First-principles data

Crystal, Space group, Method, Remark, Magnetization M [μB per atom]
SrGdRh4, #216, DFT (r2SCAN), the magnetic order is undecided, 1.16
AgZn2AlO4, #121, r²SCANh, -, 0.00